Simulation summary

Ta-doped Zn₂SnO₄ (P₄₁₂₂), 12.5% Ta_Zn, 3.1×10²¹ cm⁻³, r2SCAN cell dimensions of the dopant-free crystal, periodic neutral dopants on 6-coordinate sites with O ligands, local point group 1, spin-orbit effects excluded | LAK on r2SCAN geometries (remark: not checked against measurements; its carriers are neither clearly free nor bound) | calculated lowest minority-spin in-gap impurity band centre, E − E_VBM: 0.22 eV | calculated bottom of the lowest-lying minority-spin impurity band within the bandgap, relative to the VBM: 0.09 eV | calculated EIB,top − E_VBM for the lowest minority-spin in-gap impurity band: 0.34 eV | occupancy of the lowest minority-spin impurity band in the band gap: 100 % | fraction on Ta of the lowest minority-spin impurity band in the gap: 1 % | contribution from atoms neighbouring the Ta impurity to the lowest-lying minority-spin defect band in the gap: 10 %
thermal ALD Ru on Ru(0001), pulse sequence RuH₂(PF₃)₄ → O₂ → H₂, doses: 10 Pa for 2 s then 100 Pa for 10 s then 100 Pa for 10 s, with 5 s purges | a mean-field microkinetic model on rev-vdW-DF2 (worse than guessing on published processes) (remark: this model missed its lab check; unlimited, CVD-like growth from an endless supply of gas, with solid RuO2 favoured) | net Ru gain per ALD cycle at a substrate temperature of 100 °C: 0.20 atoms/nm²
non-crystalline InGaZnO₄, Ga atom (bonded to 4 O; to 5 O without the defect; 3.77 Å from the defect) at an O vacancy with one H 2.7 Å away (charge -1; as H on metal; the missing O was bonded to 1 In and 3 Zn; the metals nearest to the vacant site are In at 1.4 Å, Zn at 2.2 Å, Zn at 2.4 Å, Zn at 3.0 Å and In at 3.2 Å) | HSE06 on r2SCAN geometries (remark: such values missed their lab check; a learned potential made the glass; metals trap two of the electrons, and in HSE06 such forms are almost never as stable as charge +1; includes a lasting rearrangement of the glass) | ⁷¹Ga C_Q: 28.4 MHz
amorphous indium gallium zinc oxide with an atomic ratio of In:Ga:Zn = 5:1:6, O atom (neighbours Zn at 1.98 Å (which has 5 O), Zn at 2.03 Å (4 O), In at 2.18 Å (6 O), In at 2.25 Å (6 O)), defect-free, melt-quenched sample 7 | LAK ΔSCF on r2SCAN geometries (remark: not checked against measurements; a learned potential made the glass) | O 1s binding energy relative to the average for oxygen in the defect-free film: -0.07 eV
polar orthorhombic (Pca21) Hf₀.₅Zr₀.₅O₂ with La on 6.25% of the cation sites and W on 3.12% of the cation sites, zero stress, single Zr₁₅Hf₁₄La₂WO₆₄ SQS, homogeneous polarization switching via the tetragonal phase | HSE06 on r2SCAN+rVV10 geometries | calculated band gap (at the transition state): 4.4 eV
adsorbed OH on Mo(110) with preadsorbed N(CH₃)₂ at 2.7 per nm², lateral cell area: 1.12 nm² | rev-vdW-DF2 (remark: this method missed its lab check on clean surfaces) | formation energy referenced to gas-phase H₂O and H₂: -1.34 eV | ΔΔE_ads vs. clean surface (positive = weaker binding): 0.07 eV
tantalum hemicarbide (P-3m1), potassium on the tantalum site (K_{Ta}), chemical-potential range limited by precipitation of the pure elements or by vacancies forming spontaneously, without other compounds as competing phases | r2SCAN (remark: not checked against measurements) | solution energy of K under Ta-rich conditions, relative to bulk K: 7.76 eV | solution energy of K under C-rich conditions, relative to bulk K: 6.67 eV
polar o-phase (Pca21) Hf₀.₅Zr₀.₅O₂ (111) layer between two grounded Rh (111) contacts, 6 cation planes thick, ordered alloy, fcc Rh strained to fit the film, abrupt single-domain model, polarization counted from cubic fluorite, with 1 O removed for each outermost cation at its top interface, polarized away from the top interface | r2SCAN+rVV10 (remark: not checked against measurements) | shift in the top-electrode electron injection barrier, referenced to the stoichiometric interface: -0.41 eV